Calculated properties

cubic ThTi2N4 (Fd-3m, No. 227) / r2SCAN / calculated E_gap 0.08 eV
orthorhombic UNiSi (Pnma, No. 62) / r2SCAN / E_f -0.54 eV/atom
tetragonal ZrNbGe (P4/nmm, No. 129) / r2SCAN / calculated E_gap 0.00 eV
Tl3VO4 (Imm2) / HSE06 / calculated E_gap 3.37 eV
tetragonal CdPtF4 (I4/mcm, No. 140) / r2SCAN / ρ_calc 7.95 g/cm³ / energy above the convex hull of competing phases 112 meV atom⁻¹ / cohesive energy Ec 3.50 eV/atom
Li2CaMgF6 (P21) / r2SCAN / bulk modulus B 66 GPa
orthorhombic GdBS3 (Pna21, No. 33) / PBE / atomic volume 19.8 Å³/atom
triclinic Pb4Mn3AlO4(BO3)4 (P-1, No. 2) / r2SCAN+U / largest site-resolved magnetic moment 3.32 Bohr magnetons / spontaneous magnetization 0.40 T / energy change from FM to the most stable non-FM ordering 3 meV per magnetic atom